Computed values

| Formula | Space group | Case | Theory | Remark | Result |
|---|---|---|---|---|---|
| gaseous [AlH3]2 | - | name: aluminium trihydride dimer | binary-encounter-Bethe (BEB) theory on Hartree-Fock orbitals with an ωB97M-V threshold | not checked against measurements | electron-impact ionization rate constant (Maxwellian EEDF, Te = 2 eV) 1.8e-16 m³/s; electron-impact ionization rate constant (Maxwellian EEDF, Te = 3 eV) 1.8e-15 m³/s; electron-impact ionization rate constant (Maxwellian EEDF, Te = 5 eV) 1.3e-14 m³/s; electron-impact ionization rate constant (Maxwellian EEDF, Te = 10 eV) 6.7e-14 m³/s |
| rutile TiO2 with 1 Mg for Ti and 1 W for Ti in 8 formula units | - | lowest arrangement found, stress-free, space group P1, the ideal rutile cell's axes a ≤ b | DFT-PBEsol | the same calculation in PBEsol on the r2SCAN+rVV10 structure missed its lab check | electronic dielectric constant along a 6.53; optical dielectric constant along the b axis 6.55; cc component of the high-frequency dielectric tensor ε∞ 7.17 |
| La₃Sn₇ | Cmmm | r²SCAN geometry, a < c < b setting | r²SCAN + SOC | - | ⟨vF⟩ 5.66 ×10⁵ m/s |
| aqueous conversion of [Zn(C2H4NO2)(OH)(H2O)3] (octahedral, singlet, ligand bound by 1 amine N and 1 carboxyl O) to [Zn(C2H4NO2)(OH)(H2O)] (tetrahedral, singlet, ligand bound by 1 amine N and 1 carboxyl O) | - | balanced by liquid water; ligand, in any protonation state: glycinate | PBE0-D3(BJ)/SMD//B3LYP-D4 with no outer waters | not checked against measurements | ΔG° at 25 °C -22.7 kJ mol⁻¹ |
| alpha-AlF₃ | - | Cr(Al), optimal growth conditions for doping, Cr at 0 eV and Al at -3.01 eV on a chemical-potential scale where the pure elements are 0 | r²SCAN with HSE06 band edges | a lower state may be missing; the defect may not keep this charge in a larger cell; an unsure finite-size correction; not checked against measurements | formation energy in the +3 charge state with the Fermi level at the valence band maximum -2.34 eV |
| neutral He atom interacting with a neutral Au atom in vacuum | - | lowest-energy state found, with respect to the isolated atoms | scalar-relativistic LDA | not checked against measurements | interatomic potential at 1.4 Å 2.565 eV; interatomic potential at 1.5 Å 1.608 eV; interatomic potential at 1.6 Å 1.030 eV; interatomic potential at 1.8 Å 0.449 eV; interatomic potential at 2 Å 0.200 eV; interatomic potential at 2.2 Å 0.079 eV |
| Sb_Si in IrSi(011) (Si-terminated, top-plane site) | - | b < a < c setting | rev-vdW-DF2 | this method missed its lab check on pure metals; reference state: a whole plane shifted sideways, so it may depend on the slab's size | energy of the impurity at this site relative to the same kind of site 4.5 Å deep (negative means more stable here) -1.57 eV |
| neutral Cl atom interacting with a neutral As atom in vacuum | - | head-on approach along the lowest potential curve found, at the stated c.m. energy | scalar-relativistic PBE0 | not checked against measurements | distance of closest approach at 1 eV 1.662 angstrom; distance of closest approach at 3 eV 1.596 angstrom; distance of closest approach at 10 eV 1.453 angstrom; distance of closest approach at 30 eV 1.259 angstrom; distance of closest approach at 100 eV 0.991 angstrom; distance of closest approach at 300 eV 0.734 angstrom |
| hydroxylated wurtzite ZnO(0001), with 5.6 bridging OH per nm² | - | reaction O-ZnEt* + H2O → O-Zn(OH)* + C2H6 (co-reactant's ligand exchange; following O-H* + ZnEt2 → O-ZnEt* + C2H6; the grafted Zn is bonded to one O and one OH of the surface), 1.08 nm² cell | rev-vdW-DF2//r²SCAN+rVV10 | r2SCAN+rVV10 missed its lab check on barriers; the barrier may be largely the molecule's release from another site; the polar slab has an unscreened field | barrier height referenced to the adsorbed state 1.07 eV; transition-state energy relative to the separated reactants -0.05 eV; reverse barrier height with respect to the products in their adsorbed state 1.11 eV |
| regular Al-O bond near the interface of Al2O3 on As-terminated In0.5Ga0.5As(001) | - | 1.0 Å into the amorphous Al2O3 from interface 1, the upper As-terminated (001) face of In0.5Ga0.5As against Al2O3, total charge 0, reaction: Al-O + HF → Al-F + H-O | HISS + transition-state theory with a kT/h prefactor | one path at one site in one model; the bonds that change differ from those named; not checked against measurements | log10 of the forward rate constant (s⁻¹) from the ZPE-corrected barrier at 125 °C -0.9; log10 of the forward rate constant (s⁻¹) from the ZPE-corrected barrier at 400 °C 5.0; log10 of the ZPE-corrected reverse rate constant in s⁻¹ at 125 °C 3.5; log10 of the ZPE-corrected reverse rate constant in s⁻¹ at 400 °C 7.6 |
| H migration at Ir(111) (toward the bulk) | - | H coverage 15.5 nm⁻² (9 per cell), least strongly bound atom, lowest-energy subsurface site at depth ≤ 2.15 Å → lowest-energy site at depth 2.15–4.3 Å, others stay on the surface | r²SCAN+rVV10 on rescaled rev-vdW-DF2 geometries | not checked against measurements | overall activation barrier Ea (not ZPE-corrected) 0.56 eV |
| SiClI2 adsorbed on Sc/Si-terminated ScSi(010) (axes c < a < b) | - | - | r²SCAN+rVV10//rev-vdW-DF2 | the same calculation in rev-vdW-DF2 missed its lab check; the program warned about an electronic state | formation energy relative to HCl(g), SiH₄(g), HI(g) and H₂(g) -5.03 eV |